Computed values

Formula; Space group; Case; Functional; Remark; Displacement d_max of the most displaced host atom [Å]
MgO; Fm-3m; neutral He interstitial, 32-atom cell; r2SCAN+rVV10; -; 0.105
rhombohedral Pt3NiAl4; R3; neutral hydrogen interstitial (H_i), 32-atom cell; PBEsol; -; 0.161
monoclinic ordered Si0.5Ge0.5; Pm; neutral hydrogen interstitial (H_i), 32-atom cell; PBEsol; -; 0.521
C54 TiSi2; Fddd; neutral N interstitial, under +2.4% of biaxial strain in the (001) plane, 36-atom cell; PBE; -; 0.318
trigonal ordered Cd0.25Hg0.25Zn0.5Se; P3m1; neutral native mercury interstitial (Hg_i), 32-atom cell; PBEsol; -; 0.504
α-titanium tribromide; -; neutral oxygen interstitial (O_i), 32-atom cell; PBE+D3(BJ); -; 1.478
GaAs; I-4m2; neutral Ga interstitial, under -3% of biaxial strain in the (001) plane, 32-atom cell; PBEsol; -; 0.191
tetragonal NiAl2; I4/mmm; neutral carbon interstitial (C_i), 27-atom cell; PBEsol; -; 0.234
rhombohedral ordered Cd0.5Zn0.5S; R3m; neutral lithium interstitial (Li_i), 28-atom cell; PBE; -; 0.119
TaMoSe3Te; P3m1; neutral Se interstitial, 24-atom cell; rVV10; doubtful: the cells may differ in a second way, such as a distortion that only some of them made, so their differences needn't come from the stated change; 1.093
Pt4SSe4Te3; P3m1; neutral O interstitial, 36-atom cell; PBE+D3(BJ); -; 0.440
rock-salt yttrium arsenide; Fm-3m; neutral hydrogen interstitial (H_i), 32-atom cell; PBEsol; -; 0.092
HfO2; P42/nmc; neutral Hf interstitial, 24-atom cell; PBE; -; 0.204
trigonal ordered Hf0.5Ti0.5S0.5Se1.5; P3m1; neutral native titanium interstitial (Ti_i), 24-atom cell; PBE+D3(BJ); -; 0.118
trigonal Al6P5N; P31m; neutral aluminum monovacancy (VAl) (site 3 of 3), 36-atom cell; r2SCAN; -; 0.997
trigonal Zn6S2SeTe3; P3m1; neutral lithium interstitial (Li_i), 36-atom cell; PBEsol; -; 0.217